First-principles data

When a gallium substitutional on tin (site 1 of 2) in Ag5 Au4 In1 Sn2 (space group P3m1, No. 156) (substitution level 1/8) is calculated with r2SCAN-L, the electronic DOS in a window of about ±0.4 eV centered on the Fermi energy is 0.302 states/eV per atom.
We ran r²SCAN on the (010) surface plane of Fe1 Pt3 V2 (space group Cmmm, No. 65) (11.3 Å thick film) (remark: not the ground state; doubtful: the run may have ended in a false, metastable or unconverged electronic or spin state) and found that its surface energy γ is 2.63 J m-2.
When Co1 Fe7 (space group I4/mmm, No. 139) is calculated with PBEsol, the total magnetic moment per atom is 2.21 μB/atom.
We ran GAM on a phosphorus substitutional on nitrogen (site 3 of 3) in C1 N5 Ti6 (space group P-3m1, No. 164) (substitution level 1/20) and found that its electronic DOS in a window of about ±0.4 eV centered on the Fermi energy is 0.398 states/eV per atom.